Calculations on vanadium replacing Ru in B2 RuAl [Pm-3m, #221] (1 of 16 replaced) with r²SCAN+SOC yield a density of states within about 0.4 eV of the Fermi energy of 0.615 states/eV per atom.
Calculations on a neutral native O interstitial (O_i) in Sr2MoAlO6 [Fm-3m, #225] (40-atom supercell) with rev-vdW-DF2 yield a density of states within about 0.4 eV of the Fermi energy of 0.278 states/eV per atom, a near-E_F spin polarization of 35.50 %, a net spin magnetic moment per cell of 1.865 μB and a largest atomic spin magnetic moment of 0.568 μB.
With DFT-HSE06, we obtain for a (10-11)-oriented surface of Fe3Ga2 [R-3m, #166] (13.5 Å thick) a total magnetic moment per atom of 1.59 Bohr magnetons per atom.
With WC, we obtain for Br replacing Se (Br_Se) in Ag2AlBSe4 [I-4, #82] (1 of 16 replaced) a theoretical max. energy gap near E_F of 0.790 eV and a theoretical occupied-unoccupied gap of 0.000 eV.
Calculations on Pd substituting for Ir (4-fold site) in Mg2MnIr5B2 [P4/mbm] (1 in 20) with DFT-PBEsol (remark: not the ground state) yield a density of states within about 0.4 eV of the Fermi energy of 0.372 states/eV per atom, a near-E_F spin polarization of 37.51 %, a net spin magnetic moment per cell of 11.94 μB and a largest atomic spin magnetic moment of 2.926 μB.
Calculations on a (110)-oriented surface of Hf2PdAu3 [P4mm, #99] (9.9 Å thick) with HISS yield a density of states within about 0.2 eV of the Fermi energy of 0.359 states/eV per atom.
With DFT-PBEsol, we obtain for Pb replacing Sr (Pb_Sr) in infinite-layer SrCuO2 [P4/mmm, #123] (1 of 8 replaced) an energy of substitution of 4.14 eV.
Calculations on a two-dimensional crystal of MgS2C2O6F6 [R-3, #148] (2L) with TASK yield an ionization potential (IP) of 8.57 eV.